HSE06 hybrid DFT run on LaCoBN(100) surface (P4/nmm), slab thickness = 9.2 Å finished: calculated electronic band gap = 0.0 eV
DFT (PBEsol) run on BaZrIr (P4/nmm), (100) surface, 14.0 Å film finished: surface formation energy = 1.1 J m⁻²
r2SCAN meta-GGA run on thulium (Tm) (Fm-3m), (001)-oriented surface, slab thickness = 7.5 Å (remark: doubtful) finished: vacuum work function = 2.5 eV [measured: Tm (hcp, P63/mmc): work function 3.12 eV (thermionic)]
DFT-LDA run on BeCdSSe (P3m1) finished: conduction-band effective mass = 0.14 m0
DFT (PBEsol) run on BeCu2Br4(100) surface (I-42m), slab thickness = 11.2 Å finished: surface formation energy = 0.1 J m⁻²
SOGGA run on Ti3Ta2Al2C3 (R3m), neutral Ti vacancy (site 2 of 3), 40-atom cell finished: electronic density of states near the Fermi level (within about 0.4 eV) = 0.371 states/eV per atom
v2-sregTM run on VPtGa (I4mm) finished: electronic density of states near the Fermi level (within about 0.2 eV) = 0.812 states/eV per atom, average Fermi velocity = 2.328 10⁵ m/s
DFT (PBEsol) run on Ni3AgSn2Bi (Cm) finished: frequency of the lowest Γ-point optical mode (negative values denote imaginary frequencies) = 66.64 cm-1
DFT (PBEsol) run on molybdenum diphosphide (MoP2) (Cmc2_1), point defect Nb_{Mo}, substitution level 1/12 finished: electronic density of states near the Fermi level (within about 0.4 eV) = 0.211 states/eV per atom
BEEF-vdW run on RaBe2P2(100) surface (I4/mmm), slab thickness = 9.4 Å finished: calculated electronic band gap = 0.3 eV
mBEEF run on CaCu2Al (P6_3/mmc), neutral point defect v_{Cu}, periodic cell with 32 atoms finished: electronic density of states near the Fermi level (within about 0.4 eV) = 0.452 states/eV per atom
HSE06 hybrid DFT run on Cs4In2S5 (P-1), point defect Tl_{Cs} (4-fold site), substitution level 1/16 (remark: doubtful: the result may have an error that comes from the set-up or the analysis) finished: mean distance between the dopant and its 4 nearest neighbours = 3.291 Å
HSE06 hybrid DFT run on TaO2F (Imma), Hf substituting for Ta, 1 in 8 finished: calculated widest band gap in the vicinity of the Fermi level = 3.617 eV, calculated ε(lowest unoccupied) − ε(highest occupied) = 0.000 eV, maximum local spin moment = 0.190 μ_B [measured: undoped TaO2F (Pm-3m): optical gap 4.1 eV (powder, diffuse reflectance)]
PET-OMat-S (machine-learned potential) run on Sc2Co2Zn (Immm) finished: VRH shear modulus G = 37.60 GPa, Young's modulus (Voigt–Reuss–Hill average) = 101.4 GPa, Poisson's ratio (Voigt–Reuss–Hill average) = 0.348, longitudinal sound velocity v_l (polycrystalline) = 5.295 km s⁻¹, polycrystalline transverse sound velocity = 2.556 km s⁻¹, θ_D from elastic constants = 341.1 K
r2SCAN meta-GGA run on Mg2CoSn (P63/mmc), (0001) surface, 8.6 Å film finished: mean nearest-neighbor separation = 2.678 Å, distance between the top and bottom atomic planes of the slab = 7.102 Å, closest atom–atom distance = 2.537 Å
r2SCAN+SOC run on Ba3Ga2 (P4/mbm), neutral point defect v_{Ga}, Ba-rich limit, 40-atom supercell (remark: doubtful: it includes the strain energy of another functional's geometry) finished: ΔE_f = 0.1 eV
PET-OMat-S (machine-learned potential) run on V4GaGe (P4/mmm) finished: frequency of the lowest Γ-point optical mode (negative values denote imaginary frequencies) = 127.9 cm-1
rev-vdW-DF2 run on TaPd2 (Immm), (100) surface, 4.3 Å film (remark: doubtful: it includes the strain energy of another functional's geometry) finished: surface formation energy = 2.5 J m⁻²
HSE06 hybrid DFT run on CuInSn(11-20) surface (R-3m), slab thickness = 8.9 Å finished: calculated electronic band gap = 0.0 eV
TM run on Nb3AuN (R-3m), point defect In_{Au}, substitution level 1/7 finished: electronic density of states near the Fermi level (within about 0.4 eV) = 0.767 states/eV per atom
HSE06 hybrid DFT run on chalcopyrite CdSnAs2 (I-42d), Cu substituting for Cd, 1 in 8 finished: calculated widest band gap in the vicinity of the Fermi level = 0.220 eV, calculated ε(lowest unoccupied) − ε(highest occupied) = 0.000 eV [measured: undoped CdSnAs2 (chalcopyrite, I-42d): band gap 0.26 eV]
HSE06 hybrid DFT run on LaRhSn3(100) surface (I4mm), slab thickness = 9.5 Å (remark: doubtful: it includes the strain energy of another functional's geometry) finished: surface formation energy = 0.8 J m⁻²
r2SCAN meta-GGA run on Ti3TaGa2N2 (P3m1), point defect Sn_{Ti} (site 2 of 3), substitution level 1/12 finished: cell parameter a = 3.010 Å, unit-cell edge length c = 13.68 Å, per-atom volume change ΔV/V_0 = 2.448 %
r2SCAN meta-GGA run on Ca3Mg2AgTl6Al3 (F222) finished: electronic density of states near the Fermi level (within about 0.4 eV) = 0.269 states/eV per atom
r2SCAN meta-GGA run on CoNiCu4 (Cm), (010) surface, 7.4 Å film finished: electronic density of states near the Fermi level (within about 0.2 eV) = 0.521 states/eV per atom, spin polarisation of the electronic states near the Fermi level = -25.20 %, maximum local spin moment = 2.069 μ_B
DFT (PBEsol) run on Ti3AgS6(11-20) surface (R-3), slab thickness = 11.7 Å finished: surface formation energy = 0.6 J m⁻²
DFT (PBEsol) run on La2TiMn3B4 (C222) finished: mean bond length at the Ti site for 4-fold coordination = 2.227 Å
r2SCAN+D3(BJ) run on AlB4P3As2 (R3m), point defect Sb_{P} (site 1 of 3), substitution level 1/12 finished: calculated widest band gap in the vicinity of the Fermi level = 0.578 eV, calculated ε(lowest unoccupied) − ε(highest occupied) = 0.578 eV
r2SCAN meta-GGA run on La4YAu5(110) surface (P4/mmm), slab thickness = 7.8 Å finished: mean nearest-neighbor separation = 3.093 Å, distance between the top and bottom atomic planes of the slab = 5.385 Å, closest atom–atom distance = 2.918 Å
DFT-LDA run on silver tricyanomethanide (AgC4N3) (Ima2), point defect Ge_{N} (site 1 of 2), substitution level 1/12 (remark: doubtful) finished: M_tot per cell = 0.338 μ_B, maximum local spin moment = 0.056 μ_B
PET-OMat-S (machine-learned potential) run on CoNi5 (P-6m2) (remark: without LO-TO splitting) finished: highest optical phonon frequency at Γ = 294 cm-1
vdW-DF3-opt2 run on La5RuSn2 (Pbam) (remark: doubtful: it includes the strain energy of another functional's geometry) finished: E_form = -0.6 eV per atom